crystal	functional	remark	result
amorphous Si55B23Al22 oxide	r²SCAN+rVV10	a learned potential made the glass; the cells have voids; this method failed its lab check; its conductivities tend to be low	κAF(600 K) 0.998 W/(m K)
amorphous (La2O3)0.709(HfO2)0.291	r²SCAN+rVV10	a learned potential made the glass; this method failed its lab check; its conductivities tend to be low	κAF(100 K) 0.452 W/(m K); κAF(150 K) 0.587 W/(m K); κAF(200 K) 0.672 W/(m K); κAF(250 K) 0.727 W/(m K); κAF(400 K) 0.805 W/(m K); κAF(500 K) 0.826 W/(m K)
amorphous Sb40Se38S22	r²SCAN+rVV10	a learned potential made the glass; this method failed its lab check; its conductivities tend to be low	κAF(100 K) 0.158 W/(m K); κAF(150 K) 0.171 W/(m K); κAF(200 K) 0.177 W/(m K); κAF(250 K) 0.179 W/(m K); κAF(400 K) 0.183 W/(m K); κAF(500 K) 0.184 W/(m K)
amorphous (SiO2)0.675(Li2O)0.219(B2O3)0.106	r²SCAN+rVV10	a learned potential made the glass; this method failed its lab check; its conductivities tend to be low	κAF(600 K) 1.07 W/(m K)
amorphous Sb16Te64Se20 (at.%)	r²SCAN+rVV10	a learned potential made the glass; this method failed its lab check; its conductivities tend to be low	κAF(600 K) 0.152 W/(m K)
amorphous Ta60Nb40 oxide	r²SCAN+rVV10	a learned potential made the glass; this method failed its lab check; its conductivities tend to be low	κAF(100 K) 0.378 W/(m K); κAF(150 K) 0.508 W/(m K); κAF(200 K) 0.599 W/(m K); κAF(250 K) 0.664 W/(m K); κAF(400 K) 0.774 W/(m K); κAF(500 K) 0.811 W/(m K)
amorphous Hf51Ta49 oxide	r²SCAN+rVV10	a learned potential made the glass; this method failed its lab check; its conductivities tend to be low	κAF(600 K) 0.909 W/(m K)
amorphous (SiO2)0.73(BaO)0.17(GeO2)0.1	r²SCAN+rVV10	a learned potential made the glass; this method failed its lab check; its conductivities tend to be low	κAF(100 K) 0.370 W/(m K); κAF(150 K) 0.494 W/(m K); κAF(200 K) 0.580 W/(m K); κAF(250 K) 0.641 W/(m K); κAF(400 K) 0.753 W/(m K); κAF(500 K) 0.794 W/(m K)
amorphous Ge18Sb34Te23Se25 (at.%)	r²SCAN+rVV10	a learned potential made the glass; this method failed its lab check; its conductivities tend to be low	κAF(600 K) 0.162 W/(m K)
amorphous SrTiO3	r²SCAN+rVV10	a learned potential made the glass; this method failed its lab check; its conductivities tend to be low	κAF(100 K) 0.410 W/(m K); κAF(150 K) 0.530 W/(m K); κAF(200 K) 0.611 W/(m K); κAF(250 K) 0.668 W/(m K); κAF(400 K) 0.762 W/(m K); κAF(500 K) 0.792 W/(m K)
amorphous Sb34P14Te52	r²SCAN+rVV10	a learned potential made the glass; this method failed its lab check; its conductivities tend to be low	κAF(600 K) 0.166 W/(m K)
amorphous Si63B25Zn12 oxide	r²SCAN+rVV10	a learned potential made the glass; the cells have voids; this method failed its lab check; its conductivities tend to be low	κAF(100 K) 0.388 W/(m K); κAF(150 K) 0.526 W/(m K); κAF(200 K) 0.623 W/(m K); κAF(250 K) 0.695 W/(m K); κAF(400 K) 0.826 W/(m K); κAF(500 K) 0.876 W/(m K)
amorphous Sb46Se54 (at.%)	r²SCAN+rVV10	a learned potential made the glass; this method failed its lab check; its conductivities tend to be low	κAF(600 K) 0.181 W/(m K)
amorphous Hf0.44Zr0.35Y0.21O1.676N0.146	r²SCAN+rVV10	a learned potential made the glass; this method failed its lab check; its conductivities tend to be low	κAF(600 K) 1.03 W/(m K)
amorphous (ZrO2)0.684(Y2O3)0.316	r²SCAN+rVV10	a learned potential made the glass; this method failed its lab check; its conductivities tend to be low	κAF(100 K) 0.495 W/(m K); κAF(150 K) 0.693 W/(m K); κAF(200 K) 0.826 W/(m K); κAF(250 K) 0.916 W/(m K); κAF(400 K) 1.05 W/(m K); κAF(500 K) 1.09 W/(m K)
amorphous Ag19Ge43Te38 (at.%)	r²SCAN+rVV10	a learned potential made the glass; this method failed its lab check; its conductivities tend to be low	κAF(100 K) 0.173 W/(m K); κAF(150 K) 0.181 W/(m K); κAF(200 K) 0.185 W/(m K); κAF(250 K) 0.186 W/(m K); κAF(400 K) 0.188 W/(m K); κAF(500 K) 0.189 W/(m K)
amorphous (Ga2O3)0.653(GeO2)0.347	r²SCAN+rVV10	a learned potential made the glass; this method failed its lab check; its conductivities tend to be low	κAF(100 K) 0.460 W/(m K); κAF(150 K) 0.615 W/(m K); κAF(200 K) 0.717 W/(m K); κAF(250 K) 0.788 W/(m K); κAF(400 K) 0.901 W/(m K); κAF(500 K) 0.936 W/(m K)
amorphous In19Ge13Se68	r²SCAN+rVV10	a learned potential made the glass; this method failed its lab check; its conductivities tend to be low	κAF(600 K) 0.164 W/(m K)
amorphous (ZrO2)0.95(TiO2)0.05	r²SCAN+rVV10	a learned potential made the glass; this method failed its lab check; its conductivities tend to be low	κAF(600 K) 1.28 W/(m K)
amorphous (TiO2)0.788(ZnO)0.176(Ta2O5)0.036	r²SCAN+rVV10	a learned potential made the glass; this method failed its lab check; its conductivities tend to be low	κAF(600 K) 1.32 W/(m K)
amorphous Si93N7 (at.%, ρ = 2.479 g/cm³)	r²SCAN+rVV10	a learned potential made the glass; this method failed its lab check; its conductivities tend to be low	κAF(600 K) 0.845 W/(m K)
amorphous As13Te39Se48 (at.%)	r²SCAN+rVV10	a learned potential made the glass; this method failed its lab check; its conductivities tend to be low	κAF(100 K) 0.135 W/(m K); κAF(150 K) 0.140 W/(m K); κAF(200 K) 0.142 W/(m K); κAF(250 K) 0.143 W/(m K); κAF(400 K) 0.144 W/(m K); κAF(500 K) 0.144 W/(m K)
amorphous (Ta2O5)0.6(TiO2)0.4	r²SCAN+rVV10	a learned potential made the glass; this method failed its lab check; its conductivities tend to be low	κAF(100 K) 0.386 W/(m K); κAF(150 K) 0.528 W/(m K); κAF(200 K) 0.630 W/(m K); κAF(250 K) 0.706 W/(m K); κAF(400 K) 0.835 W/(m K); κAF(500 K) 0.878 W/(m K)
amorphous Hf48Al40Zr12 oxide	r²SCAN+rVV10	a learned potential made the glass; this method failed its lab check; its conductivities tend to be low	κAF(100 K) 0.386 W/(m K); κAF(150 K) 0.570 W/(m K); κAF(200 K) 0.716 W/(m K); κAF(250 K) 0.827 W/(m K); κAF(400 K) 1.01 W/(m K); κAF(500 K) 1.07 W/(m K)
amorphous Si56C31O6H7 (at.%, ρ = 2.171 g/cm³)	r²SCAN+rVV10	a learned potential made the glass; this method failed its lab check; its conductivities tend to be low	κAF(100 K) 0.319 W/(m K); κAF(150 K) 0.465 W/(m K); κAF(200 K) 0.560 W/(m K); κAF(250 K) 0.623 W/(m K); κAF(400 K) 0.716 W/(m K); κAF(500 K) 0.744 W/(m K)
amorphous Ga17Ge14Te12Se57 (at.%)	r²SCAN+rVV10	a learned potential made the glass; this method failed its lab check; its conductivities tend to be low	κAF(100 K) 0.137 W/(m K); κAF(150 K) 0.145 W/(m K); κAF(200 K) 0.149 W/(m K); κAF(250 K) 0.151 W/(m K); κAF(400 K) 0.153 W/(m K); κAF(500 K) 0.154 W/(m K)
amorphous Si60B40 (ρ = 2.215 g/cm³)	r²SCAN+rVV10	a learned potential made the glass; this method failed its lab check; its conductivities tend to be low	κAF(600 K) 0.791 W/(m K)
amorphous (TiO2)0.59(PbO)0.41	r²SCAN+rVV10	a learned potential made the glass; this method failed its lab check; its conductivities tend to be low	κAF(100 K) 0.323 W/(m K); κAF(150 K) 0.453 W/(m K); κAF(200 K) 0.548 W/(m K); κAF(250 K) 0.616 W/(m K); κAF(400 K) 0.726 W/(m K); κAF(500 K) 0.760 W/(m K)
amorphous Ga64In36 oxide	r²SCAN+rVV10	a learned potential made the glass; this method failed its lab check; its conductivities tend to be low	κAF(100 K) 0.462 W/(m K); κAF(150 K) 0.605 W/(m K); κAF(200 K) 0.701 W/(m K); κAF(250 K) 0.767 W/(m K); κAF(400 K) 0.871 W/(m K); κAF(500 K) 0.902 W/(m K)
amorphous (ZrO2)0.67(HfO2)0.25(SiO2)0.08	r²SCAN+rVV10	a learned potential made the glass; this method failed its lab check; its conductivities tend to be low	κAF(600 K) 1.11 W/(m K)
amorphous Ge38Se62 (at.%)	r²SCAN+rVV10	a learned potential made the glass; this method failed its lab check; its conductivities tend to be low	κAF(600 K) 0.179 W/(m K)
amorphous Ge44Te32Se24	r²SCAN+rVV10	a learned potential made the glass; this method failed its lab check; its conductivities tend to be low	κAF(600 K) 0.173 W/(m K)